First-principles data

When TiNiGe (P4/nmm) is calculated with LDA, the density of states within about 0.4 eV of the Fermi energy is 0.552 states/eV per atom. When Cu$_{3}$BiSe$_{4}$ (#31) is calculated with r2SCAN+D3(BJ)+SOC (remark: doubtful: it includes the strain energy of another functional's geometry), the formation energy per atom is -0.17 eV/atom. We ran vdW-DF3-opt2 on MgPd$_{3}$Au$_{3}$ (#176) and found that its density of states within about 0.4 eV of the Fermi energy is 0.340 states/eV per atom. When a (0 1 0)-oriented surface of TlI$_{3}$ (#62) (6.2 Å thick film) is calculated with HSE06, the nearest-neighbor distance averaged over all atoms is 3.036 Å, the vertical distance between the film's topmost and bottommost nuclei is 3.971 Å and the smallest interatomic separation is 2.823 Å. We ran r2SCAN+rVV10 on a two-dimensional structure of PbSnTe$_{2}$ (#38) (thickness of 3 layers) and found that its computed band gap E$_{g}$ is 0.32 eV. We ran r2SCAN on Ni substituting for Rh in IrRhZnAl (F-43m) (1 in 8) and found that its lattice parameter a is 5.963 Å, its avg. dopant–NN distance (8 neighbors) is 2.571 Å and its relative change in volume per atom is -0.572 %. When a V$_{N}^{0}$ center (site 4 of 6) in Zr$_{2}$Ti$_{3}$NbN$_{6}$ (#25) (48 atoms/cell) is calculated with PBEsol, the density of states within about 0.4 eV of the Fermi energy is 0.401 states/eV per atom. When a (1 0 0)-oriented surface of Cd$_{3}$Hg$_{2}$S$_{3}$Se$_{2}$ (#5) (14.1 Å thick film) is calculated with PBEsol, the computed band gap E$_{g}$ is 0.79 eV.